Simulation summary

Crystal	Case	Functional	Remark	Result
WCl₆ adsorption complex on fully NH-terminated TiN(111), the NH sitting in the following N layer positions	coverage 1.08 per nm², intact	r²SCAN+rVV10	an idealized termination	deformation energy of the substrate 0.13 eV; adsorbate strain energy (distortion/interaction analysis) 0.31 eV; interaction energy of the deformed adsorbate and surface -2.61 eV; adsorption energy contribution from nonlocal vdW correlation -0.42 eV
WF₆(ads) on dehydrated amorphous SiO₂, 1.4 free OH per 100 Å², strained Si exposed	coverage 0.69 per nm², intact	r²SCAN+rVV10	one small patch, and a learned potential made the glass; the surface is metastable, as it has a lower form; at best metastable, as a reacted form is lower in r2SCAN+rVV10	deformation energy of the substrate 0.01 eV; adsorbate strain energy (distortion/interaction analysis) 0.01 eV; interaction energy of the deformed adsorbate and surface -0.55 eV; adsorption energy contribution from nonlocal vdW correlation -0.35 eV
acetic acid adsorbed on fluorinated monoclinic HfO2(001), with 7.6 bridging F per nm²	coverage 0.95 per nm², intact	r²SCAN+rVV10	one of several forms of this termination; the surface is metastable, as it has a lower form	deformation energy of the substrate 0.36 eV; adsorbate strain energy (distortion/interaction analysis) 0.32 eV; interaction energy of the deformed adsorbate and surface -2.39 eV; adsorption energy contribution from nonlocal vdW correlation -0.26 eV
iPrOH adsorbed on Si(111), with one H on each top Si atom	coverage 0.87 per nm², intact	r²SCAN+rVV10	-	deformation energy of the substrate 0.01 eV; adsorbate strain energy (distortion/interaction analysis) 0.00 eV; interaction energy of the deformed adsorbate and surface -0.27 eV; adsorption energy contribution from nonlocal vdW correlation -0.20 eV
MeSH adsorbed on bare Co(0001)	coverage 1.19 per nm², intact	r²SCAN+rVV10	at best metastable, as a reacted form is lower in r2SCAN+rVV10	deformation energy of the substrate 0.13 eV; adsorbate strain energy (distortion/interaction analysis) 0.02 eV; interaction energy of the deformed adsorbate and surface -1.47 eV; adsorption energy contribution from nonlocal vdW correlation -0.32 eV; ΔZPVE upon adsorption 0.04 eV; highest harmonic ν̃ of the adsorbate 3147 cm^-1
CH2 adsorbed on bare Ge(100), with buckled dimers (p(2×2))	coverage 0.78 per nm², intact	r²SCAN+rVV10	at best metastable, as a reacted form is lower in r2SCAN+rVV10	deformation energy of the substrate 0.72 eV; adsorbate strain energy (distortion/interaction analysis) 0.19 eV; interaction energy of the deformed adsorbate and surface -4.69 eV; adsorption energy contribution from nonlocal vdW correlation -0.13 eV; ΔZPVE upon adsorption 0.23 eV; highest harmonic ν̃ of the adsorbate 3147 cm^-1
ZrCl₄ on (1×1)-H/Ru(0001), H at fcc sites	coverage 0.99 per nm², intact	r²SCAN+rVV10	-	deformation energy of the substrate 0.00 eV; adsorbate strain energy (distortion/interaction analysis) 0.00 eV; interaction energy of the deformed adsorbate and surface -0.51 eV; adsorption energy contribution from nonlocal vdW correlation -0.41 eV; ΔZPVE upon adsorption 0.01 eV; highest harmonic ν̃ of the adsorbate 424 cm^-1
AlCl3 adsorbed on amorphous Al2O3 with 7.2 F per nm²	coverage 0.90 per nm², intact	r²SCAN+rVV10	one small patch, and a learned potential made the glass; the surface is metastable, as it has a lower form; a bond of the surface opens	deformation energy of the substrate 1.02 eV; adsorbate strain energy (distortion/interaction analysis) 0.75 eV; interaction energy of the deformed adsorbate and surface -3.74 eV; adsorption energy contribution from nonlocal vdW correlation -0.27 eV; ΔZPVE upon adsorption 0.04 eV; highest harmonic ν̃ of the adsorbate 620 cm^-1
W(NtBu)2(NMe2)2 adsorbed on bare anatase TiO2(101)	coverage 0.52 per nm², intact	r²SCAN+rVV10	-	deformation energy of the substrate 1.44 eV; adsorbate strain energy (distortion/interaction analysis) 2.44 eV; interaction energy of the deformed adsorbate and surface -5.98 eV; adsorption energy contribution from nonlocal vdW correlation -1.11 eV
XeF₂/hydroxylated m-ZrO₂(1̄11), bridging OH density 4.5 nm⁻²	coverage 0.75 per nm², intact	r²SCAN+rVV10	at best metastable, as a reacted form is lower in r2SCAN+rVV10	deformation energy of the substrate 0.13 eV; adsorbate strain energy (distortion/interaction analysis) 0.05 eV; interaction energy of the deformed adsorbate and surface -0.98 eV; adsorption energy contribution from nonlocal vdW correlation -0.28 eV; ΔZPVE upon adsorption 0.02 eV; highest harmonic ν̃ of the adsorbate 545 cm^-1
NO on clean CoSi₂(111) with a Si-Co-Si trilayer termination	coverage 0.91 per nm², intact	r²SCAN+rVV10	-	deformation energy of the substrate 0.71 eV; adsorbate strain energy (distortion/interaction analysis) 2.25 eV; interaction energy of the deformed adsorbate and surface -5.10 eV; adsorption energy contribution from nonlocal vdW correlation -0.19 eV; ΔZPVE upon adsorption 0.07 eV; highest harmonic ν̃ of the adsorbate 847 cm^-1
SiMe3Cl adsorbed on a free monolayer of MoS2, with one top S in 16 missing	coverage 0.72 per nm², intact	r²SCAN+rVV10	-	deformation energy of the substrate 0.00 eV; adsorbate strain energy (distortion/interaction analysis) 0.01 eV; interaction energy of the deformed adsorbate and surface -0.45 eV; adsorption energy contribution from nonlocal vdW correlation -0.32 eV
EtOH adsorbed on bare monoclinic WO3(001)	coverage 0.92 per nm², intact	r²SCAN+rVV10	-	deformation energy of the substrate 0.27 eV; adsorbate strain energy (distortion/interaction analysis) 0.07 eV; interaction energy of the deformed adsorbate and surface -1.80 eV; adsorption energy contribution from nonlocal vdW correlation -0.34 eV
AlMe3 adsorbed on InP(100)-(2×2), ending in P dimers with one H each	coverage 0.72 per nm², intact	r²SCAN+rVV10	at best metastable, as a reacted form is lower in r2SCAN+rVV10	deformation energy of the substrate 0.10 eV; adsorbate strain energy (distortion/interaction analysis) 0.24 eV; interaction energy of the deformed adsorbate and surface -1.45 eV; adsorption energy contribution from nonlocal vdW correlation -0.32 eV
EtNH2 adsorbed on Ir(111), with a quarter layer of O in fcc hollows (2×2)	coverage 0.98 per nm², intact	r²SCAN+rVV10	-	deformation energy of the substrate 0.11 eV; adsorbate strain energy (distortion/interaction analysis) 0.04 eV; interaction energy of the deformed adsorbate and surface -2.13 eV; adsorption energy contribution from nonlocal vdW correlation -0.37 eV
HNMe2 adsorbed on hydroxylated wurtzite ZnO(0001), with 5.6 bridging OH per nm²	coverage 0.92 per nm², intact	r²SCAN+rVV10	the slab has an unscreened polarization field; a bond of the surface opens	deformation energy of the substrate 0.62 eV; adsorbate strain energy (distortion/interaction analysis) 0.03 eV; interaction energy of the deformed adsorbate and surface -1.78 eV; adsorption energy contribution from nonlocal vdW correlation -0.33 eV
In(NMe2)3 adsorbed on amorphous InGaZnO4 with 6.9 OH per nm²	coverage 0.86 per nm², intact	r²SCAN+rVV10	one small patch, and a learned potential made the glass; the surface is metastable, as it has a lower form	deformation energy of the substrate 2.10 eV; adsorbate strain energy (distortion/interaction analysis) 1.12 eV; interaction energy of the deformed adsorbate and surface -6.63 eV; adsorption energy contribution from nonlocal vdW correlation -1.01 eV
InMe3 adsorbed on W(110), with half a layer of O in threefold hollows (2×1)	coverage 0.88 per nm², intact	r²SCAN+rVV10	at best metastable, as a reacted form is lower in r2SCAN+rVV10	deformation energy of the substrate 0.04 eV; adsorbate strain energy (distortion/interaction analysis) 0.07 eV; interaction energy of the deformed adsorbate and surface -1.03 eV; adsorption energy contribution from nonlocal vdW correlation -0.51 eV
CH₃F/H/Si₀.₅Ge₀.₅(100)-(2×1) with 1 ML H, i.e. one H per surface dimer atom	coverage 0.82 per nm², intact	r²SCAN+rVV10	one random arrangement of the alloy	deformation energy of the substrate 0.00 eV; adsorbate strain energy (distortion/interaction analysis) 0.00 eV; interaction energy of the deformed adsorbate and surface -0.25 eV; adsorption energy contribution from nonlocal vdW correlation -0.14 eV; ΔZPVE upon adsorption 0.02 eV; highest harmonic ν̃ of the adsorbate 3122 cm^-1
CoCp(CO)2 adsorbed on a free sheet of graphene	coverage 0.77 per nm², intact	r²SCAN+rVV10	-	deformation energy of the substrate 0.00 eV; adsorbate strain energy (distortion/interaction analysis) 0.00 eV; interaction energy of the deformed adsorbate and surface -0.53 eV; adsorption energy contribution from nonlocal vdW correlation -0.35 eV
β-Si₃N₄(0001) with 6.0 F and 6.0 NH per nm² and adsorbed H₂	coverage 0.67 per nm², intact	r²SCAN+rVV10	-	deformation energy of the substrate 0.00 eV; adsorbate strain energy (distortion/interaction analysis) 0.00 eV; interaction energy of the deformed adsorbate and surface -0.07 eV; adsorption energy contribution from nonlocal vdW correlation -0.04 eV; ΔZPVE upon adsorption 0.05 eV; highest harmonic ν̃ of the adsorbate 4399 cm^-1
acetylacetone (enol) adsorbed on AlN(0001), with NH2 on three in four of the top Al atoms and NH3 on the rest	coverage 1.00 per nm², intact	r²SCAN+rVV10	the slab has an unscreened polarization field	deformation energy of the substrate 0.02 eV; adsorbate strain energy (distortion/interaction analysis) 0.00 eV; interaction energy of the deformed adsorbate and surface -0.62 eV; adsorption energy contribution from nonlocal vdW correlation -0.36 eV
HCl adsorbed on GaN(10-10), with one NH2 on each top Ga and one H on each top N	coverage 1.01 per nm², intact	r²SCAN+rVV10	at best metastable, as a reacted form is lower in r2SCAN+rVV10	deformation energy of the substrate 0.01 eV; adsorbate strain energy (distortion/interaction analysis) 0.00 eV; interaction energy of the deformed adsorbate and surface -0.22 eV; adsorption energy contribution from nonlocal vdW correlation -0.11 eV; ΔZPVE upon adsorption 0.04 eV; highest harmonic ν̃ of the adsorbate 2910 cm^-1
SiH₄/TiC(100) adsorption system with a bare substrate	coverage 0.82 per nm², intact	r²SCAN+rVV10	at best metastable, as a reacted form is lower in r2SCAN+rVV10	deformation energy of the substrate 0.22 eV; adsorbate strain energy (distortion/interaction analysis) 2.84 eV; interaction energy of the deformed adsorbate and surface -3.90 eV; adsorption energy contribution from nonlocal vdW correlation -0.26 eV; ΔZPVE upon adsorption 0.05 eV; highest harmonic ν̃ of the adsorbate 2133 cm^-1
SiMe3(NMe2) adsorbed on bare RuO2(110)	coverage 0.85 per nm², intact	r²SCAN+rVV10	the slab's magnetism is unchecked; the slab's magnetism is probably much exaggerated; at best metastable, as a reacted form is lower in r2SCAN+rVV10	deformation energy of the substrate 0.32 eV; adsorbate strain energy (distortion/interaction analysis) 0.50 eV; interaction energy of the deformed adsorbate and surface -2.65 eV; adsorption energy contribution from nonlocal vdW correlation -0.74 eV
trisilylamine adsorbed on bare C54-TiSi2(001)	coverage 0.64 per nm², intact	r²SCAN+rVV10	the thin slab distorts; the surface is metastable, as it has a lower form; at best metastable, as a reacted form is lower in r2SCAN+rVV10; a bond of the surface opens	deformation energy of the substrate 0.45 eV; adsorbate strain energy (distortion/interaction analysis) 2.44 eV; interaction energy of the deformed adsorbate and surface -4.62 eV; adsorption energy contribution from nonlocal vdW correlation -0.52 eV
AlHMe2 adsorbed on bare Cu(111)	coverage 1.14 per nm², intact	r²SCAN+rVV10	-	deformation energy of the substrate 0.03 eV; adsorbate strain energy (distortion/interaction analysis) 0.81 eV; interaction energy of the deformed adsorbate and surface -2.58 eV; adsorption energy contribution from nonlocal vdW correlation -0.37 eV
PH₃/NiAl(110) adsorption system with a bare substrate	coverage 1.08 per nm², intact	r²SCAN+rVV10	-	deformation energy of the substrate 0.23 eV; adsorbate strain energy (distortion/interaction analysis) 0.03 eV; interaction energy of the deformed adsorbate and surface -1.36 eV; adsorption energy contribution from nonlocal vdW correlation -0.20 eV; ΔZPVE upon adsorption 0.09 eV; highest harmonic ν̃ of the adsorbate 2391 cm^-1
WF6 adsorbed on a free monolayer of h-BN	coverage 0.74 per nm², intact	r²SCAN+rVV10	-	deformation energy of the substrate 0.00 eV; adsorbate strain energy (distortion/interaction analysis) 0.00 eV; interaction energy of the deformed adsorbate and surface -0.28 eV; adsorption energy contribution from nonlocal vdW correlation -0.19 eV
N2O adsorbed on hydroxylated β-Ga2O3(010), with 5.8 terminal OH and 5.8 bridging OH per nm²	coverage 0.73 per nm², intact	r²SCAN+rVV10	-	deformation energy of the substrate 0.02 eV; adsorbate strain energy (distortion/interaction analysis) 0.00 eV; interaction energy of the deformed adsorbate and surface -0.43 eV; adsorption energy contribution from nonlocal vdW correlation -0.20 eV; ΔZPVE upon adsorption 0.03 eV; highest harmonic ν̃ of the adsorbate 2348 cm^-1
BCl3 adsorbed on bare Ta(110)	coverage 0.81 per nm², intact	r²SCAN+rVV10	at best metastable, as a reacted form is lower in r2SCAN+rVV10	deformation energy of the substrate 0.42 eV; adsorbate strain energy (distortion/interaction analysis) 2.06 eV; interaction energy of the deformed adsorbate and surface -5.04 eV; adsorption energy contribution from nonlocal vdW correlation -0.46 eV; ΔZPVE upon adsorption -0.01 eV; highest harmonic ν̃ of the adsorbate 565 cm^-1